First-principles data

| compound | symmetry | system | theory | result | measured |
|---|---|---|---|---|---|
| carobbiite (potassium fluoride) | - | (001) slab, 5.4 Å film | PET-OMAD-S (machine-learned potential) | surface energy 0.2 J m-2 | - |
| CMoNTi | P3m1 | Si-on-C substitution (site 2 of 2), 1 in 8 | r2SCAN | average DOS within approximately ±0.4 eV of the Fermi level 0.473 states/eV per atom | - |
| Ir₃Zr | - | (111) film, about 9 Å thick, with Al for the outermost Ir | PBE | mean nearest-neighbor separation 2.716 Å; distance between the outermost atomic planes 6.937 Å; separation between a replacement atom and the closest atom in the rest of the thin film 2.766 Å | - |
| face-centered cubic titanium | - | (001) slab, 12.2 Å film | PET-MAD-S 1.6 (machine-learned potential) | surface energy 1.7 J m-2 | Ti (phase not stated): mean surface energy 1.69 J/m² (at the melting point) |
| ScAlO3 | R3c | - | r²SCAN0 | theoretical max. energy gap near EF 7.779 eV; theoretical ε(lowest unoccupied) − ε(highest occupied) 7.779 eV | - |
| Nb₂Se₁₀TaV | Pm | - | PET-MAD-S 1.6 (machine-learned potential) | enthalpy of formation -0.5 eV per atom | - |
| Cd2GeSiO6 | R3 | - | PBEsol | enthalpy of formation -1.8 eV per atom | - |
| Ge₂Hf₃Rh₃Si | P6̄ | - | MACE-MPA-0 (machine-learned potential) | elastic-constant Debye temperature TD 341.5 K | - |